{"formula": "orthorhombic TiCuGe", "sg": "#62", "xc": "DFT-r2SCAN", "pressure dependence ∂ν_i/∂P of the highest-frequency vibration [cm-1/GPa]": 4.0, "−∂ln ν/∂ln V for the topmost phonon mode": 2.03, "min. Grüneisen γ (modes ≥ 50 cm-1)": 1.1, "volumetric elastic modulus [GPa]": 147}
{"formula": "orthorhombic BaZn2Sb2", "sg": "#62", "case": "p-type transport", "xc": "r2SCAN + spin-orbit coupling", "remark": "The undoped crystal's own electrons and holes change the coefficient by 10 μV/K or more up to 10¹⁹ per cm³ at 300 K, up to 10²⁰ at 600 K and up to 10²⁰ at 900 K, and the second set's often at heavier doping and lower temperature too. Those values, of which some even have their sign reversed, hang on the overlap, and on giving electrons and holes the same relaxation time. r2SCAN can close a real gap. HSE06 gives these bands a gap of 0.05 eV", "S at carrier concentration 1e+18 cm⁻³ and T = 900 K [μV K⁻¹]": -55, "S at carrier concentration 1e+19 cm⁻³ and T = 900 K [μV K⁻¹]": -44, "S at carrier concentration 1e+20 cm⁻³ and T = 900 K [μV K⁻¹]": 57, "S at carrier concentration 1e+21 cm⁻³ and T = 900 K [μV K⁻¹]": 62}
{"formula": "tetragonal NbAs", "sg": "#109", "xc": "HSE06 + spin-orbit coupling", "S_undoped(300 K) [μV K⁻¹]": -1, "S_undoped(600 K) [μV K⁻¹]": -1, "S_undoped(900 K) [μV K⁻¹]": -4}
{"formula": "rhombohedral Zn3GaB6PO12", "sg": "#160", "xc": "DFT-r2SCAN", "energy above the convex hull [meV atom⁻¹]": 0.0, "E_coh per atom [eV/atom]": 5.78, "theoretical density [g/cm^3]": 4.15}